Calculations on the band of the bend of CH bonded to two C and Rh (mixed with the in-plane vibration of H bonded to three Rh; the 6th highest in wavenumber of 6 such; 5 modes per cell) at the reacting site before the step C5H5* + H* → CpH (earlier: CpH dissociates at a bond to H) on pristine Rh(111) (cell area 1.0 nm²) with r2SCAN+rVV10 (remark: such values missed their lab check in r2SCAN+rVV10) yield a harmonic vibrational frequency (intensity-weighted average) of 793 1/cm and a harmonic frequency with H replaced by D of 584 1/cm.
With HSE06, we obtain for the complex formed by a Ga-site vacancy and Be substituting for Ga in alpha-gallium mononitride (charge -1, spin 3/2, about C1 symmetry, nucleus: Ga with 4 N at 1.93 to 1.97 Å, 1.93 Å from the atom with the most spin) (remark: the isotropic part lacks core polarization) a principal value of A(⁶⁹Ga) closest to zero of -35.6 MHz, an intermediate-magnitude principal value of the ⁶⁹Ga hyperfine tensor of -38.8 MHz and a ⁶⁹Ga A-tensor eigenvalue of largest magnitude of -39.9 MHz.
With LAK on r2SCAN geometries, we obtain for an O atom (bonded to 1 In and 3 Zn; 3.06 Å from the defect) at an O vacancy (charge 0; the missing O was bonded to 3 In; nearest metals In at 2.0 Å, In at 2.3 Å, In at 2.6 Å, Zn at 3.2 Å and Zn at 3.3 Å) in amorphous ternary oxide containing indium and zinc in a mole ratio of 1 to 1 (remark: such values missed their lab check; a learned potential made the glass; it may ionize in a larger cell) a ¹⁷O quadrupolar coupling constant C_Q of -2.25 MHz.
Calculations on the elementary step Ru(C<sub>2</sub>H<sub>5</sub>)Cl<sub>3</sub>* → Ru(C<sub>2</sub>H<sub>4</sub>)Cl<sub>3</sub>* + H* at the Al/Ru-terminated (110) surface of RuAl with harmonic transition-state theory on RPBE//rev-vdW-DF2 yield a log10 of the rate constant of the forward reaction in s⁻¹ at 200 °C of 4.3, a log10 of the rate constant of the forward reaction in s⁻¹ at 300 °C of 5.8, a log10 of the rate constant of the forward reaction in s⁻¹ at 400 °C of 6.8 and a log10 of the site-normalized backward rate constant in s⁻¹ at unit coverages, 300 °C of 4.4.
With r2SCAN+rVV10, we obtain for the band of the Al-F stretch of F bonded to Al and Mo (the lower in wavenumber of 2 such; 3 modes per cell) at the reacting site after the step MoF6 → MoF5* + F* on bare Al(111) (1.1 nm² cell) (remark: the product may have lower forms) a bond length averaged over the stretching bonds of 1.819 Å and a Cartesian interatomic force constant along the bond of 9.1 eV/Å².
Calculations on a surface O atom (bonded to Si, and to W of the adsorbate; 0.3 Å below the adsorbate-free surface's top heavy atom) beside the adsorbed product of the step O-WCl4* + NH3 → O-WCl3(NH2)* + HCl (earlier: WCl5 binds at O-H and loses Cl as HCl) on α-cristobalite SiO<sub>2</sub> (101) with silanol number α<sub>OH</sub> = 4.9 nm⁻² (single silanols) (adsorbed at an areal density of 0.61/nm²) with r2SCAN ΔSCF on r2SCAN+rVV10 geometries (remark: its lab check passed, but had no case like this; the product may have lower forms) yield an O 1s BE (vs. E<sub>vac</sub> of the adsorbate-free surface, one-point calibration to experiment) of 537.31 eV, an O 1s relative binding energy (substrate line set to zero) of -0.66 eV, an initial-state contribution to the O 1s core-level shift relative to the substrate peak of 0.35 eV and a final-state contribution to the O 1s core-level shift relative to the substrate peak of -1.01 eV.
Calculations on non-centrosymmetric orthorhombic Pca21 Hf<sub>0.5</sub>Zr<sub>0.5</sub>O<sub>2</sub> with S on 1.56% of the anion positions (zero external stress, random alloy modelled by one Hf<sub>16</sub>Zr<sub>16</sub>O<sub>63</sub>S SQS) with r2SCAN+rVV10 (remark: not checked against measurements) yield a Hill average of the bulk modulus, K<sub>H</sub> of 215 GPa and a modulus of rigidity (Hill average) of 111 GPa.
Calculations on an extra Cl atom in amorphous Ru72B28 (in one cell, at the most stable site, with nearby atoms Ru 2.24, Ru 2.27, Ru 2.30, Ru 2.39, Ru 2.68 Å away, without zero-point energy) with PBEsol on rescaled r2SCAN geometries (remark: not checked against measurements; a most stable site has a host atom moved to another place, and a lower one may have been missed; a learned potential made the glass) yield a solution energy per atom at the most stable site relative to Cl<sub>2</sub> gas of 1.48 eV.
With HSE06 on r2SCAN geometries, we obtain for an O atom (bonded to 2 In and 2 Ga; 3.28 Å from the defect) at interstitial H (charge +1; as a hydroxyl; nearest metals In at 2.6 Å, In at 2.6 Å, In at 2.8 Å, Ga at 2.8 Å and Ga at 3.0 Å) in amorphous ternary oxide containing indium and gallium in a mole ratio of 2 to 1 (remark: such values missed their lab check; a learned potential made the glass) a ¹⁷O quadrupolar coupling constant C_Q of 1.75 MHz.
With r2SCAN, we obtain for a Zn atom (bonded to 5 O; to 4 O without the defect; 3.85 Å from the defect) at an O vacancy (charge +2; the missing O was bonded to 1 In and 3 Zn; nearest metals Zn at 1.6 Å, Zn at 2.2 Å, Zn at 2.2 Å, In at 3.2 Å and In at 3.3 Å) in amorphous ternary oxide containing indium and zinc in a mole ratio of 1 to 2 (remark: not checked against measurements; a learned potential made the glass; includes a lasting rearrangement of the glass; without the cell's charged background, about 0.2 eV higher per unit of positive charge; with the core hole its sign may differ) an initial-state chemical shift of the Zn 1s binding energy from its mean in the defect-free film of -0.18 eV and an initial-state Zn 1s core-level binding energy shift relative to the same atom in the defect-free structure of 0.09 eV.
Calculations on cyclo[CH<sub>2</sub>CHCHCH<sub>2</sub>CHCHCHCH](ads) → cyclo[CCH<sub>2</sub>CHCHCHCHCH<sub>2</sub>CH](ads) + H(ads) over Al/Cu-terminated θ-CuAl<sub>2</sub>(101) with optB88-vdW//rev-vdW-DF2 (remark: the same calculation in rev-vdW-DF2 missed its lab check; the surface itself rearranges) yield an E<sub>a</sub> from the adsorbed reactant of 1.17 eV.
With ωB97X-D3(BJ), we obtain for the transition state of the gas-phase protolysis SiF4 + HBr → SiBrF3 + HF (singlet path) a d(H–F) of the forming bond of 1.14 Å and a Mayer bond order (MBO) of the H–F bond being formed of 0.46.
With PBEsol ΔSCF on r2SCAN+rVV10 geometries, we obtain for a C atom (bonded to H, C and S, and to Co of the surface; one of 2 alike) of intact adsorbed thiophene on bare Co(0001) (coverage 1.19 per nm²) (remark: its lab check passed, but had no case like this; at best metastable, as a reacted form is lower) a C 1s core-level binding energy relative to E<sub>F</sub> (calibrated against one experimental peak) of 284.63 eV.
With r2SCAN, we obtain for an O atom (bonded to 1 Ga and 2 Zn; 2.70 Å from the defect) at an O vacancy (charge 0; the missing O was bonded to 2 Ga and 1 Zn; nearest metals Ga at 1.5 Å, Ga at 1.7 Å, Zn at 2.0 Å, Zn at 3.5 Å and Ga at 3.6 Å) in amorphous In-Ga-Zn oxide (In:Ga:Zn = 1:1:2) (remark: such values missed their lab check; a learned potential made the glass; the sign means little, as η is near 1) a ¹⁷O quadrupolar coupling constant C_Q of 3.62 MHz and a η (EFG) of 0.96.
Calculations on the reaction CHCCHC* → CCHCC* + H* on Ir(100) with r2SCAN+rVV10//rev-vdW-DF2 (remark: not checked against measurements) yield a Δ<sub>r</sub>E for separately adsorbed species of 0.25 eV.
Calculations on Fe diffusion by exchange with a vacancy in zirconium(III) nitride (ZrN) (Fm-3m) (substituting for Zr, as a complex with a vacant Zr site) with r2SCAN (remark: not checked against measurements) yield a vacancy–solute binding energy, positive for attraction of 0.05 eV.
Calculations on the band of the Si-O stretch of OH bonded to Si (2 modes per cell) at the reacting site before the step O-H* + MoO2Cl2 → O-MoO2Cl* + HCl on Si(100)-2×1 saturated with one OH and one H per dimer (OH groups aligned on one side of the row) (cell area 1.2 nm²) with PBEsol (remark: not checked against measurements) yield an integrated IR absorption intensity per cell, polarised along the surface normal of 130 km/mol.
Calculations on Rh(CH2CHCH2)(CO)2 adsorbed on Si-terminated MnP-type RhSi(011) (axes b < a < c) precovered with 12.6 Si per nm² (1.58 nm² cell) with r2SCAN+rVV10//rev-vdW-DF2 (remark: the same calculation in rev-vdW-DF2 missed its lab check on clean surfaces; an adsorbed state may be short-lived; the search may have missed a lower arrangement of the layer) yield an adsorption energy ΔE<sub>ads</sub> (exothermic negative) of -2.15 eV and a change in adsorption energy relative to the clean surface (positive = weaker binding) of 1.00 eV.
Calculations on CH<sub>3</sub>CH(CH<sub>3</sub>)OH* dissociation to CH<sub>3</sub>CH(CH<sub>2</sub>)OH* + H* on CH<sub>2</sub>CHCH<sub>2</sub>/Mo(110) with 2.7 CH<sub>2</sub>CHCH<sub>2</sub> species/nm² (surface cell area 1.12 nm²) with harmonic transition-state theory on RPBE//rev-vdW-DF2 (remark: any barrier to entering the layer is left out; may be too fast, as any rise to the separated fragments isn't counted) yield a log10 of the reactive sticking coefficient at 300 °C, neglecting site blocking by the layer of -16.8.
With r2SCAN+rVV10//rev-vdW-DF2, we obtain for MoO<sub>2</sub>I<sub>2</sub>* dissociation to MoO<sub>2</sub>I* and I* on Mo/Si-terminated t-MoSi<sub>2</sub>(110) (remark: this method puts whole depositions too far uphill) a Δ<sub>r</sub>E for separately adsorbed species of 0.12 eV.
With r2SCAN+rVV10, we obtain for ZrCl<sub>4</sub> on the unhydroxylated, clean rutile GeO<sub>2</sub>(110) slab (adsorbed as the whole molecule, 0.93 per square nanometre) a shortest Cl(adsorbate)-Ge(surface) bond length of 2.36 Å, a shortest Zr(adsorbate)-O(surface) bond length of 2.16 Å and a largest change in Zr-Cl bond length on adsorption of 0.322 Å.
Calculations on the reaction Ca(TMEDA)* + 2 F* → Ca vacancy + CaF2(TMEDA)(g) (TMEDA = tetramethylethylenediamine) at a top Ca atom (originally bonded to 7 F) on (111) CaF<sub>2</sub> (1.52 nm² surface cell) with r2SCAN+rVV10 (remark: not checked against measurements) yield a desorption energy of the etching product of 5.82 eV.
Calculations on aluminum interstitial in amorphous GeSe<sub>2</sub> (q = +1 e, averaged over the simulation cells) with DD-PBE0 on r2SCAN geometries (remark: not checked against measurements; a learned potential made the glass; the guest binds to a flaw of the glass in some cells; a lower path may be missing) yield an energy barrier to migrate 10 Å from the most stable site of 2.51 eV.
With r2SCAN, we obtain for a Zn atom (with a share of the trapped electrons; neighbours O at 1.89, 1.97 and 2.18 Å; nearest metal Zn at 2.40 Å; 2.2 Å from the defect) at an O vacancy holding one H (charge -1; as H on metal; the missing O was bonded to 1 Ga and 3 Zn; nearest metals Zn at 1.6 Å, Zn at 2.2 Å, Zn at 2.2 Å, Ga at 2.3 Å and Zn at 3.3 Å) in amorphous ternary oxide containing gallium and zinc in a mole ratio of 1 to 5 (remark: such values missed their lab check; a learned potential made the glass; it may ionize in a larger cell; metals trap two of the electrons, and in HSE06 such forms are almost never as stable as charge +1) a C_Q(⁶⁷Zn) of 32.3 MHz and a η (EFG) of 0.58.